{"compound": "gaseous NbO(OMe)2", "system": "name: dimethoxooxoniobium", "method": "G0W0@ωB97X-D3(BJ)//ωB97X-D3(BJ)", "remark": "not checked against measurements", "ionisation energy of occupied level 1, counted from the highest, degenerate levels grouped [eV]": 7.5, "ionisation energy of occupied level 2, counted from the highest, degenerate levels grouped [eV]": 10.8, "ionisation energy of occupied level 3, counted from the highest, degenerate levels grouped [eV]": 11.1, "ionisation energy of occupied level 4, counted from the highest, degenerate levels grouped [eV]": 11.5, "ionisation energy of occupied level 5, counted from the highest, degenerate levels grouped [eV]": 12.0, "ionisation energy of occupied level 6, counted from the highest, degenerate levels grouped [eV]": 12.5}
{"compound": "the reactant complex of the gas-phase abstraction Cu(iPr-amd) + O → Cu(CH3CH(CH3)NC(CH3)NC(CH3)CH3) + OH", "system": "triplet; iPr-amd: N,N'-diisopropylacetamidinate", "method": "PBE0-D3(BJ)//ωB97X-D3(BJ)", "remark": "not checked against measurements", "ΔH_298 with respect to the isolated reactants [kJ/mol]": -267.3}
{"compound": "lone Pb adatom on the bare (010) face of NiSi (space group No. 62 in the Pnma setting, b shortest)", "method": "transition-state theory on rev-vdW-DF2 with r2SCAN+rVV10's prefactor", "remark": "the same calculation in r2SCAN+rVV10 missed its lab check on barriers; probably depends on the cell's size; the thin slab distorts; the surface is metastable, as it has a lower form", "rate constant k_hop(25 °C) per path, second easiest direction [s⁻¹]": 240, "rate constant k_hop(100 °C) per path, second easiest direction [s⁻¹]": 23000, "rate constant k_hop(250 °C) per path, second easiest direction [s⁻¹]": 4e+06, "rate constant k_hop(400 °C) per path, second easiest direction [s⁻¹]": 7.1e+07}
{"compound": "H-terminated Ge(111) (one H per top Ge atom) with 3.2 H per nm² additionally adsorbed", "system": "reaction 1/2 H2(g) → H(surface), cell area 1.25 nm²", "method": "rev-vdW-DF2//r2SCAN+rVV10", "remark": "r2SCAN+rVV10 missed its lab check on metals; a rebuilt layer, which a real surface needn't reach", "mean ΔE_rxn from zero up to this coverage [eV]": 0.30, "mean reaction energy between 1.6 nm⁻² and this coverage [eV]": 0.20}
{"compound": "dangling bond of Si3≡C• type near the Al2O3/4H-SiC(0001) interface", "system": "0.9 Å into the 4H-SiC from interface 2, the C face, (000-1), of 4H-SiC against Al2O3, total charge +1, reaction: C-H → bare C + H in a nearby bond", "method": "r2SCAN + transition-state theory with a kT/h prefactor", "remark": "one path at one site in one model; the bonds that change differ from those named; the same calculation in HSE06 missed its lab check", "decadic logarithm of the ZPVE-corrected rate constant of the reverse reaction in s⁻¹ at 125 °C": -16.2, "decadic logarithm of the ZPVE-corrected rate constant of the reverse reaction in s⁻¹ at 400 °C": -4.1}
{"compound": "Mo", "space_group": "Im-3m", "system": "cleavage fracture along a (100) sheet of He_i defects, Γ_He = 2.52 nm⁻² (1 per 4 primitive 2D cells), cell charge q = 0, cleaved between atomic planes spaced by 1.58 Å", "method": "DFT-r2SCAN", "remark": "r2SCAN probably overstates the clean faces' magnetism", "traction at a rigid opening displacement of 0.25 Å [GPa]": 22.3, "traction at a rigid opening displacement of 0.45 Å [GPa]": 29.5, "traction at a rigid opening displacement of 0.65 Å [GPa]": 31.4, "traction at a rigid opening displacement of 0.9 Å [GPa]": 29.3, "traction at a rigid opening displacement of 1.4 Å [GPa]": 21.4, "traction at a rigid opening displacement of 2.2 Å [GPa]": 10.2}
{"compound": "Si-I", "system": "H–Se defect pair (H_i–Se_Si), charge 0, spin 1/2, about C3v symmetry, nucleus: Si with 4 Si at 2.36 Å, 5.86 Å from the atom with the most spin, mean of 6 alike", "method": "DFT-HSE06", "remark": "the cell is far too small for this state; the isotropic part lacks core polarization", "²⁹Si Fermi contact term [MHz]": -16.1, "anisotropic part b of the silicon-29 hyperfine interaction (where A∥ = a + 2b) [MHz]": -0.53}
{"compound": "SiH4* dissociation to SiH3* + H* over Si-precovered, Si-terminated Mo3Si(110) (17.7 adatoms/nm²)", "system": "A = 1.35 nm²", "method": "harmonic transition-state theory on r2SCAN+rVV10//rev-vdW-DF2", "remark": "the same calculation in rev-vdW-DF2 missed its lab check on clean surfaces' barriers; the saddle has no imaginary mode on a rigid slab; the search may have missed a lower arrangement of the layer", "log10 k_fwd (s⁻¹) at 200 °C": 2.9, "log10 k_fwd (s⁻¹) at 300 °C": 4.2, "log10 k_fwd (s⁻¹) at 400 °C": 5.2, "log10 of the probability of reaction per surface impingement from the gas at 300 °C": -7.0}
{"compound": "H⁺ release from [Sc(C5H7O2)(H2O)5]²⁺ yielding [Sc(C5H7O2)(OH)(H2O)3]⁺ + H2O in water", "system": "ligand, in any protonation state: acetylacetonate", "method": "ωB97M-V/SMD//B3LYP-D4 with no outer waters and a literature proton hydration energy", "remark": "this method missed its lab check; the method's mean absolute error on like measurements is 4.1 log units", "−log Ka at 25 °C": 0.3, "standard reaction Gibbs energy at 25 °C [kJ/mol]": 1.9}
{"compound": "the reaction IrCl(CO)3* → Ir(CO)3* + Cl* on Al/Ir-terminated IrAl(110) precovered with 15.6 Ir per nm²", "system": "1.02 nm² cell", "method": "r2SCAN+rVV10//rev-vdW-DF2", "remark": "the same calculation in rev-vdW-DF2 missed its lab check on clean surfaces' barriers; it may split as it lands", "ETS − EIS, with the adsorbed reactant as initial state [eV]": 0.16}
{"compound": "clean monoclinic HfO2(001) surface", "system": "surface Hf atom (bonded to 5 O, and to O of the adsorbate; 0.8 Å below the adsorbate-free surface's top heavy atom) beside intact adsorbed H2O, at a coverage of 0.95/nm²", "method": "r2SCAN ΔSCF on r2SCAN+rVV10 geometries", "remark": "its lab check passed, but had no case like this; the surface is metastable, as it has a lower form; at best metastable, as a reacted form is lower; less sure for a transition metal in a compound", "Hf 4f7/2 core-level shift with respect to the substrate line [eV]": 0.14, "Hf 4f7/2 core-level shift excluding final-state screening, relative to the same line of the substrate [eV]": -0.06, "final-state term of ΔEB(Hf 4f7/2) relative to the substrate peak [eV]": 0.20}
{"compound": "S-doped monoclinic HfO2 (P21/c) with S on 1.56% of anion sites", "system": "no applied stress or strain, modeled with a Hf32O63S cell", "method": "r2SCAN+rVV10", "effective CN of Hf": 6.7, "mean Hf bond length [angstrom]": 2.132, "effective CN of O": 3.4, "mean O bond length [angstrom]": 2.131, "effective CN of S": 3.2, "mean S bond length [angstrom]": 2.444}
{"compound": "Ni_i in a-SiBCN:H (8% H)", "system": "averaged over the lowest-energy site in each cell", "method": "PBEsol on r2SCAN geometries", "remark": "not checked against measurements; the glass is a bond-switching model; the guest binds to a flaw of the glass in some cells", "(−1/0) acceptor level above the valence band [eV]": 1.90}
{"compound": "the gas-phase dissociation LaEt2(NH2) → LaEt(NH2) + C2H5", "method": "r2SCAN-D4//ωB97X-D3(BJ)", "remark": "not checked against measurements", "BDE at 0 K [eV]": 2.37}
{"compound": "fluorinated α-Al2O3(0001), with 15.3 bridging F per nm², then modified (O replaced by 2 F: 0.7 per nm²)", "system": "recoil ejection of F from the surface, topmost F, bonded to 1 surface Al atom, initial velocity along the outward normal, 1.37 nm² supercell, T = 0 K", "method": "DFT-r2SCAN", "remark": "on a coarse k-mesh that may miss the band edges", "computed electronic band gap of the surface slab before the recoil impulse [eV]": 6.90}
{"compound": "substitutional P on the Si site with added H near the HfO2/Si(001) interface", "system": "0.4 Å below the upper HfO2/Si(001) interface (interface 1), in the Si", "method": "TASK", "remark": "one site in one model; one charge is only metastable; the passivant doesn't stay bonded at the defect; includes a wider rearrangement of the stack; the same calculation in HSE06 missed its lab check", "ε(+2/0) − E_VBM, Si [eV]": -0.17, "ε(+1/0) − E_VBM, Si [eV]": -1.33, "ε(0/-1) − E_VBM, Si [eV]": 2.41, "ε(-1/-2) − E_VBM, Si [eV]": -1.48}
{"compound": "4H-SiC with SiO2 films on its polar faces", "system": "O atom (bonded to 3 Si at 1.89 to 1.92 Å; 0.3 Å from the defect's centre; 0.9 Å into the 4H-SiC from the interface at the Si face (0001) of 4H-SiC) at a C vacancy (charge +2; 1.3 Å into the 4H-SiC from the interface at the Si face (0001) of 4H-SiC) in a stack", "method": "PBEsol ΔSCF on HSE06 geometries", "remark": "atoms' shifts narrowly missed their lab check; one small model of the interface; atoms move off their sites", "ΔEB(O 1s) relative to the same atom in the defect-free system [eV]": 2.18, "initial-state O 1s binding energy shift relative to the same atom in the defect-free structure [eV]": 3.34, "final-state contribution to the O 1s core-level shift relative to the same atom without the defect [eV]": -1.16}
{"compound": "Nb_i in amorphous MoN", "system": "initially placed in the largest voids and relaxed, averaged over sites", "method": "PBEsol on r2SCAN geometries", "remark": "the same calculation in r2SCAN missed its lab check; a learned potential made the glass; single hops understate the barrier to diffusion", "lowest single-hop migration barrier [eV]": 1.45, "solution energy at the transition state of the lowest-barrier hop (bulk Nb reference) [eV]": 0.38}
{"compound": "ordered Hf0.5Zr0.5O2", "space_group": "Pc", "system": "vacancy–Ta defect pair (Va_O–Ta_Hf), polar orthorhombic phase, Hf and Zr in alternate (001) planes, charge 0, spin 1/2, on the O site with 2 Hf and 2 Zr at a mean 2.19 Å, about C1 symmetry, nucleus: Zr with 6 O at 2.07 to 2.21 Å, 3.32 Å from the atom with the most spin", "method": "r2SCAN on HSE06 geometries", "remark": "hardly checked against measurements for such a metal; the isotropic part lacks core polarization; in a test radical the isotropic part was over 25% off the all-electron value", "Zr-91 spin-dipolar hyperfine constant A_dip (A∥ = A_iso + 2A_dip) [MHz]": -1.68}
{"compound": "reaction Al(CH3)3* → Al(CH3)2* + CH3* on Ru(10-15) precovered with 2.4 Me-amd per nm²", "system": "1.69 nm² cell, Me-amd: N,N'-dimethylacetamidinate", "method": "harmonic transition-state theory on r2SCAN+rVV10//rev-vdW-DF2", "remark": "the same calculation in rev-vdW-DF2 missed its lab check on clean surfaces' barriers; an adsorbed state may be short-lived; it may split as it lands; the barrier may be far too high, as the path may not begin at the reactant's lowest pose; may be too fast, as any rise to the separated fragments isn't counted", "log10 k_fwd (s⁻¹) at 200 °C": 7.5, "log10 k_fwd (s⁻¹) at 300 °C": 8.4, "log10 k_fwd (s⁻¹) at 400 °C": 9.1}
{"compound": "amorphous Si3N4 surface carrying 4.3 × 10¹⁴ NH2/cm² and 4.3 × 10¹⁴ NH/cm²", "system": "band of the antisymmetric Si-C stretch of CH3 bonded to Si (mixed with the antisymmetric Si-N stretch of N bonded to three Si; the higher in wavenumber of 2 such; one mode per cell) at the reacting site after the step N-H* + SiMe3(NMe2) → N-SiMe3* + HNMe2, simulation cell of 1.2 nm²", "method": "rev-vdW-DF2", "remark": "one small patch, and a learned potential made the glass; the product may have lower forms", "mean length of the bonds involved in the stretch [angstrom]": 1.884}
{"compound": "pre-reactive complex for gas-phase ligand exchange between RuCl2(CO)3 and Al(CH3)3 to form Ru(CH3)Cl(CO)3 and Al(CH3)2Cl", "system": "spin singlet", "method": "ωB97X-D3(BJ)", "relative entropy at 298 K and 1 bar (vs. separated reactants) [J/(mol K)]": -176.2, "Hirshfeld group charge Q of the atoms originating from the first reactant [e]": 0.33}
{"compound": "the aqueous cleavage of the B-O bond of B(OH)2-OSi(OH)3 (a cluster model of borosilicate glass) by HF", "system": "4 further explicit waters, etchant at 1 mol/L, associative path", "method": "ωB97M-V/SMD//B3LYP-D4", "remark": "this method missed its lab check; the change with temperature is unreliable", "ΔG‡ at 80 °C (maximum rise in G from the reactants or any prior minimum) [kJ/mol]": 62.0, "log10(k_Eyring/s⁻¹) per bond at 80 °C with 1 mol/L etchant": 3.7}
{"compound": "amorphous ternary oxide containing indium and gallium in a mole ratio of 2 to 1", "system": "In atom (bonded to 5 O; 3.88 Å from the defect) at an O vacancy (charge +2; the missing O was bonded to 2 In and 1 Ga; nearest metals Ga at 2.0 Å, In at 2.0 Å, In at 2.5 Å, In at 3.4 Å and In at 3.4 Å)", "method": "HSE06 on r2SCAN geometries", "remark": "such values missed their lab check, which had only other elements; a learned potential made the glass", "¹¹⁵In quadrupolar coupling constant C_Q [MHz]": 343}
{"compound": "reaction cyclo[CH2CHCHCH2CHCHCHCH]* → cyclo[CCH2CHCHCHCHCH2CH]* + H* on Al/Cu-terminated θ-CuAl2(101)", "method": "harmonic transition-state theory on r2SCAN+rVV10//rev-vdW-DF2", "remark": "the same calculation in rev-vdW-DF2 missed its lab check on barriers", "log10 of the probability of reaction per surface impingement from the gas at 300 °C": -3.3}
{"compound": "amorphous In-Ga-Zn-O (In:Ga:Zn = 1:2:1)", "system": "O atom (bonded to 2 In and 2 Ga; 3.75 Å from the defect) at an O vacancy (charge +2; the missing O was bonded to 1 In and 3 Ga; nearest metals In at 2.0 Å, Ga at 2.3 Å, Ga at 2.3 Å, Ga at 2.6 Å and Ga at 3.4 Å)", "method": "DFT-r2SCAN", "remark": "not checked against measurements; a learned potential made the glass; includes a lasting rearrangement of the glass; without the cell's charged background, about 0.2 eV higher per unit of positive charge; with the core hole its sign may differ", "initial-state oxygen 1s core-electron binding energy minus its mean value in the film without defects [eV]": -0.17, "O 1s binding energy shift without final-state effects, relative to the same atom in the absence of the defect [eV]": 0.25}
{"compound": "Al(111) (clean surface)", "system": "Ru atom (in C5H5Ru; bonded to 5 C, and to 4 Al of the surface) of the adsorbed product of the step RuCp2 → Ru(C5H5)* + C5H5*, at a coverage of 0.91/nm²", "method": "r2SCAN on r2SCAN+rVV10 geometries", "remark": "the product may have lower forms", "net Bader charge of the ruthenium atom in the ground state [e]": -1.98, "Bader charge of Ru with the core hole (hole charge included) [e]": -1.91, "core-hole-induced increase in the adsorbate's Bader electron count (overestimates CT)": 0.84}
{"compound": "Sn substituting for one Al atom at a depth of 2.9 Å in Al-terminated NiAl(100)", "method": "RPBE on rescaled rev-vdW-DF2 geometries", "remark": "the same calculation in rev-vdW-DF2 missed its lab check on pure metals", "E_seg (vs. equivalent site 5.7 Å deep, negative when this site is preferred) [eV]": -0.11}
{"compound": "Σ7(321)[-111] symmetric tilt GB of CsCl-type RuAl with Ni replacing Ru", "system": "solute concentration per unit boundary area: 1.0 nm⁻²", "method": "DFT-PBEsol", "remark": "not checked against measurements", "segregation energy at the most favourable site relative to the corresponding bulk RuAl site, negative if bound [eV]": -0.56}
{"compound": "TiSi2", "space_group": "Cmcm", "system": "P migration by the interstitial mechanism, at rest P takes a site of Si and pushes that atom out, in the slowest direction, along [010]", "method": "RPBE + harmonic transition-state theory on rescaled r2SCAN geometries and vibrations", "remark": "not checked against measurements; the lowest interstitial has a host atom off its site, which may take a high barrier to reach; in the undisturbed crystal it would dissolve less, bind to vacancies more strongly and perhaps move faster; one saddle of the network is mostly a move of host atoms, with an assumed prefactor; a lower path may have been missed; most of the impurity would be trapped at vacancies, so a measured diffusivity would be lower; reaching this path from the most stable site may cost more", "log₁₀ D (D in m²/s) at 100 °C": -24.0, "log₁₀ D (D in m²/s) at 400 °C": -16.3, "log₁₀ D (D in m²/s) at 800 °C": -12.8, "diffusion activation energy Q (from the slope of the Arrhenius plot at 400 °C) [eV]": 1.27, "base-10 logarithm of the Arrhenius prefactor for diffusion in m²/s at 400 °C": -6.9}
{"compound": "BaTiO3(001) thin-film capacitor (polar tetragonal P4mm phase) with VN(001) electrodes at zero bias (short circuit)", "system": "16 cation planes thick, ending in TiO2 below and BaO above, rock-salt VN strained to fit the film, abrupt single-domain model, at the top electrode", "method": "LDA on r2SCAN+rVV10 geometries", "remark": "the same calculation in r2SCAN+rVV10 missed its lab check; carriers spilled into the film in r2SCAN+rVV10, so barriers and fields reflect a pinned band edge, not the interface; includes any change in the interface's bonding", "ΔφBn on switching P from pointing toward the electrode to pointing away from it [eV]": -0.35}
{"compound": "aqueous AlF2(H2O)-OAl(OH)2(H2O) + HF + H3O⁺ reaction (Al–O cleavage, Al2O3 cluster model)", "system": "3 additional explicit water molecules, 1 M preassociated etchant, incoming ligand binds to the metal first", "method": "PBE0-D3(BJ)/SMD//B3LYP-D4", "remark": "this method missed its lab check; the metal has fewer neighbors than in many solids, so may react far more easily than its film; the metal may hold too few waters; ωB97M-V's barriers on metals are below measured ones; forms with a further bridge, which can be much lower, were left out", "ΔG‡ at 25 °C (maximum rise in G from the reactants or any prior minimum) [kJ/mol]": 31.3, "decadic logarithm of the Eyring–Polanyi rate per bond in s⁻¹ at 25 °C with the pre-formed etchant complex at 1 mol dm⁻³": 7.3}